Si_2Ge≡Ge• dangling bond with added Cl, near the SiO₂/relaxed Si₀.₂₅Ge₀.₇₅(001) interface, 1.4 Å deep in Si₀.₂₅Ge₀.₇₅, measured from interface 1 by hybrid DFT (HSE06) (remark: one site in one model; the site was built around H, so may be tight; a lower structure may be missing; not checked against measurements) → binding energy (positive if bound) relative to a free Cl atom (charge 0 before and after) 2.89 eV, binding energy (positive if bound) relative to a free Cl atom (Fermi level at the VBM of Si0.25Ge0.75) 2.89 eV, binding energy (positive if bound) relative to a free Cl atom (Fermi level at mid-gap of Si0.25Ge0.75) 2.89 eV, binding energy (positive if bound) relative to a free Cl atom (Fermi level at the CBM of Si0.25Ge0.75) 2.57 eV
near-interface V_O–Cl complex for HfO₂/SiO₂ on Si(001), interface 1 (upper Si(001) against SiO₂) + 0.1 Å into a-SiO₂ by hybrid DFT (HSE06) (remark: one site in one model; the passivant doesn't stay bonded at the defect; its depth differs with its charge; not checked against measurements) → binding energy (positive if bound) relative to a free Cl atom (charge -1 before and after) 6.43 eV, binding energy (positive if bound) relative to a free Cl atom (Fermi level at the VBM of Si) 3.30 eV, binding energy (positive if bound) relative to a free Cl atom (Fermi level at mid-gap of Si) 3.87 eV, binding energy (positive if bound) relative to a free Cl atom (Fermi level at the CBM of Si) 4.43 eV
V_O + Cl near the interface of a-HfO₂ on a-InGaZnO₄, in the amorphous HfO₂, 0.0 Å away from interface 1 by DFT (r2SCAN) (remark: one site in one model; includes a wider rearrangement of the stack; a lower structure may be missing; not checked against measurements) → binding energy (positive if bound) relative to a free Cl atom (Fermi level at the VBM of amorphous InGaZnO4) 1.92 eV, binding energy (positive if bound) relative to a free Cl atom (Fermi level at mid-gap of amorphous InGaZnO4) 2.68 eV, binding energy (positive if bound) relative to a free Cl atom (Fermi level at the CBM of amorphous InGaZnO4) 3.43 eV
a regular C-C bond with added Cl near the interface of SiO2 on the polar faces of 4H-SiC (model 4), 1.1 Å into the 4H-SiC from interface 1, the Si face, (0001), of 4H-SiC against SiO2 by hybrid DFT (HSE06) (remark: one site in one model; the defect moves or rebonds away from this site; the passivant doesn't stay bonded at the defect; not checked against measurements) → binding energy (positive if bound) relative to a free Cl atom (charge +1 before and after) 2.15 eV, binding energy (positive if bound) relative to a free Cl atom (Fermi level at the VBM of 4H-SiC) 1.07 eV